Within HSE06, SiBr2F2 (Fmm2) is found to have an atomic volume of 35.7 Å^3/atom.

Fe₃VO₆ (C2/m) was studied in r2SCAN+U, where its magnetic moment per atom equals 0.00 μB/atom.

Na₂Ga₂O(BO₃)₂ (P312) was studied in r2SCAN, where its magnetic moment per atom equals 0.00 μB/atom.

Within r2SCAN+U, FePdCl₄ (C2/c) is found to have an enthalpy of formation of -0.89 eV/atom.

Within r2SCAN+rVV10, KTl5S3 (C2/m) is found to have a ρ of 6.90 g cm⁻³, an energy above the convex hull of competing phases of 25 meV atom⁻¹ and a cohesive energy Ec of 2.98 eV/atom.

BaFe₂O₄ (Ama2) (transition: Néel) was studied in r2SCAN linear response, mean field, where its Néel temperature in the mean-field approximation (linear response) equals 1583 K.

La₇Se₈ (Fm3̄m) was studied in r2SCAN, where its calculated electronic band gap equals 0.00 eV.

Within r2SCAN, BaPbBeO₄ (Pnma) is found to have an atomic volume of 14.7 Å^3/atom.

CrP2O6 (C2) was studied in r2SCAN+U, where its atomic volume equals 16.7 Å^3/atom.

Within r2SCAN, Y₂Mn₅Co₁₂ (R3̄m) is found to have a magnetic moment per atom of 1.90 μB/atom.

Within r2SCAN, α-BeH₂ is found to have an enthalpy of formation of -0.09 eV/atom. When BeH2 (phase not stated) is measured, the formation enthalpy is -4.6 kcal/mol (298.15 K).

Rb2Li2GeO4 (P-1) was studied in an optimally tuned hybrid (PBE-based), where its optimally tuned short-range exact-exchange fraction equals 29.2 % and its spread of the Wannier function used for tuning equals 1.96 Å².

Na10Ba2O7 (Cm) was studied in PBEsol, where its calculated smallest direct gap equals 1.83 eV.

Within r2SCAN+rVV10, CuZr₂NbS₆ (P312) is found to have a magnetic moment per atom of 0.00 μB/atom.

CsMgF₃ (R3̄m) was studied in r2SCAN, where its atomic volume equals 16.1 Å^3/atom.

Within PBE, O₂N₂H₄S (Fdd2) is found to have a ρ of 1.38 g cm⁻³, an energy above the convex hull of competing phases of 158 meV atom⁻¹ and a cohesive energy Ec of 3.76 eV/atom.

Co3PtN (Pm-3m) was studied in r2SCAN, where its E(lowest non-FM order) − E(FM) equals 81 meV per magnetic atom.

Within HSE06, Li₂MgGe₅ (I4̄2d) is found to have a calculated smallest direct gap of 1.32 eV.

Within r2SCAN+U, K4AlCr2F12 (P42/mmc) is found to have an enthalpy of formation of -3.19 eV/atom.

TiAl₉ (Cmmm) was studied in PBE, where its atomic volume equals 16.2 Å^3/atom.

Within r2SCAN+rVV10, Bi₇O₆S₂F₅ (Cm) is found to have a magnetic moment per atom of 0.00 μB/atom.

Within r2SCAN, TlTaWO₆ (Ima2) is found to have an atomic volume of 15.7 Å^3/atom.

Th2Pt5In4 (I4/mmm) was studied in r2SCAN, where its calculated electronic band gap equals 0.00 eV.

BeSiO₃ (Aem2) was studied in DD-r2SCANH, where its calculated electronic band gap equals 10.01 eV.